First-principles data

When the (010) surface of Tl2Cu(SeO4)2·6H2O (space group P21/c) (ending in O over H, from the bulk band edges) is calculated with HSE06 hybrid DFT, the ionization potential (IP) is 7.48 eV.
We ran r2SCAN meta-GGA on a neutral vacant O site (on the site with bonds of Hf 2.03, Hf 2.14, Hf 2.14 Å) in polar orthorhombic hafnium dioxide (neutral charge state) (remark: this method missed its lab check) and found that its ΔE$_f$ referenced to half a gas-phase O$_2$ molecule is 6.85 eV.
We ran r2SCAN meta-GGA on orthorhombic NbNiB$_2$(001) surface (space group Pnma, orthorhombic) (terminated by B over Nb) and found that its isotropic part of the surface stress tensor (positive for tension) is 3.1 N/m.
We ran r2SCAN meta-GGA on the (0001) face of hexagonal dysprosium hexacyanocobaltate(III) (space group P6$_3$/mmc, hexagonal) (terminated by half a plane of Co over 3 C, from the bulk band edges) (remark: 4f levels left out) and found that its electron affinity (EA) is 2.75 eV.
We ran r2SCAN meta-GGA on rhombohedral Fe$_7$Co(0001) surface (space group R$\bar{3}$m, rhombohedral) (terminated by Fe over Fe, Fe and Fe) and found that its WF is 3.75 eV.
We ran r2SCAN meta-GGA on orthorhombic SrPdIn$_2$(010) surface (space group Cmcm, orthorhombic) (terminated by Sr over 2 In) and found that its change in distance of the outermost Sr atoms from the slab midplane on relaxation is -0.20 angstrom.
When Li at the Mg position in orthorhombic YMgAlSe$_4$ (space group Imma, orthorhombic) (in the growth that favours it most) is calculated with r²SCAN+rVV10 with HSE06 band edges (remark: further charges may be stable), the formation energy for E$_F$ in the middle of the band gap is 0.86 eV.
When Al at the Zr position in monoclinic Na$_2$Cu$_2$ZrS$_4$ (space group C2/m, monoclinic) (in the growth that favours it most) is calculated with r²SCAN with HSE06 band edges, the formation energy for E$_F$ in the middle of the band gap is 1.00 eV.
When MnV5O12 (space group C2) is calculated with r2SCAN meta-GGA, the spontaneous magnetization is 0.39 T.
When a substitutionally disordered alloy of Mn$_{0.25}$Hg$_{0.75}$Se (space group F$\bar{4}$3m, cubic) is calculated with r²SCAN+rVV10, the formation enthalpy is -0.39 eV atom⁻¹.
We ran r2SCAN meta-GGA on a single platinum impurity atom in tetragonal ZrSnTe (space group P4/nmm, tetragonal) (remark: it replaces Sn; with a chemical potential of -0.2 eV for the replaced atom) and found that its E$_{sol}$ relative to the pure solute element is -1.04 eV.
When the (001) surface of MgIn (space group P4/mmm) (ending in Mg over In and, on the other side, ending in In over Mg) is calculated with r2SCAN meta-GGA, the γ$_{avg}$ is 0.79 J/m^2 and the directionally averaged mean tensile surface stress f is 1.2 N/m.